Simulation summary

Formula & Symmetry & System & Method & Result \\
\hline
V$_{2}$MoRu & Fm$\bar{3}$m & external pressure of 3 GPa & r2SCAN & volume 14 Å^3/atom \\
Mn$_{2}$CrO$_{4}$ & Cc & - & PBE+U & heat of formation -2.2 eV per atom \\